Calculated properties

BaCrS2 in P4/nmm, Cu substituting for Cr, 1 in 8 by r2SCAN => substitution energy 0.82 eV
CaMnF6 (calcium manganese fluoride) in R-3, No. 148, tin dopant on a calcium site (SnCa), 1 in 4 by HSE06 (remark: doubtful: it includes the strain energy of another functional's geometry) => substitution energy 3.44 eV
Zr2RuPt3Si4 (zirconium ruthenium platinum silicide) in P-4m2, No. 115, scandium dopant on a zirconium site (ScZr), 1 in 8 by PBEsol => substitution energy 0.04 eV
Mg-Zn-In compound Mg5Zn2In in Fmmm, No. 69, tin dopant on an indium site (SnIn), 1 in 4 by HSE06 => substitution energy -0.08 eV
CaRuBN in P4/nmm, No. 129, oxygen dopant on a nitrogen site (ON), 1 in 8 by HSE06 => substitution energy -3.50 eV
Y5Zr3N8 (yttrium zirconium nitride) in R-3m, No. 166, tantalum dopant on a zirconium site (TaZr), 1 in 6 by r²SCAN+D3(BJ)+SOC (remark: doubtful: it includes the strain energy of another functional's geometry) => substitution energy 1.89 eV
CdHg2S3 in Cc, Se substituting for S (site 3 of 3), 1 in 18 by HSE06 (remark: doubtful: it includes the strain energy of another functional's geometry) => substitution energy -0.06 eV
Pt-Ag-Cu-Al compound PtAgCuAl9 in P4mm, No. 99, gallium dopant on an aluminum site (GaAl) (site 9 of 9), 1 in 36 by PET-MAD-S 1.6 (machine-learned potential) => substitution energy 0.15 eV
tetradymite-type Sb2SeTe2 in R-3m, No. 166, bismuth dopant on a selenium site (BiSe), 1 in 7 by HSE06+D3(BJ) (remark: doubtful: it includes the strain energy of another functional's geometry) => substitution energy 1.62 eV
NbO (niobium oxide) in Pm-3m, No. 221, indium dopant on a niobium site (InNb), 1 in 12 by r2SCAN => substitution energy 2.83 eV
Mg-Ti-Ni compound MgTi5Ni6 in C2/m, No. 12, silver dopant on a titanium site (AgTi) (site 2 of 3), 1 in 10 by PET-MAD-S 1.6 (machine-learned potential) => substitution energy 0.37 eV
Ca-Y-Pt-Sn compound CaYPt4Sn2 in P-6m2, No. 187, gold dopant on a platinum site (AuPt) (next to 3 Ca, 4 Pt, 3 Sn and 1 Y), 1 in 16 by r²SCAN-L (remark: doubtful: it includes the strain energy of another functional's geometry) => substitution energy 0.47 eV
LaPt2PdSi2 (lanthanum platinum palladium silicide) in C2/m, No. 12, aluminum dopant on a platinum site (AlPt), 1 in 8 by PET-MAD-S 1.6 (machine-learned potential) => substitution energy 1.22 eV
GeS2 in Fdd2, No. 43, cobalt dopant on a germanium site (CoGe) (site 1 of 2), 1 in 12 by r2SCAN => substitution energy 1.77 eV
Sn5Te7 (tin telluride) in P-3m1, No. 164, antimony dopant on a tin site (SbSn) (site 2 of 3), 1 in 15 by r²SCAN+rVV10 => substitution energy 0.33 eV
BaGaBO3F2 in P63/m, No. 176, zinc dopant on a gallium site (ZnGa), 1 in 6 by r2SCAN => substitution energy 3.58 eV